DFT results

r²SCAN+rVV10 gives tetragonal Zr₂CoCuSn₂ in I-42d a modulus of rigidity (G) of 77 GPa and a modulus of elasticity in tension of 194 GPa.

DFT-r2SCAN predicts that Li24RuNb7O32 in R3m has a modulus of rigidity (G) of 65 GPa and a modulus of elasticity in tension of 161 GPa.

DFT-r2SCAN predicts that hexagonal yttrium heptatantalate in P-6c2 has a modulus of rigidity (G) of 57 GPa and a modulus of elasticity in tension of 156 GPa.

r²SCAN+rVV10 gives orthorhombic potassium thiocyanate a modulus of rigidity (G) of 12 GPa and a modulus of elasticity in tension of 31 GPa.